Computed values

tetragonal BaCoLaMg₂ [P4/mmm, No. 123] | OFR2 | density of states N(E) averaged over approximately E_F ± 0.4 eV 0.732 states/eV per atom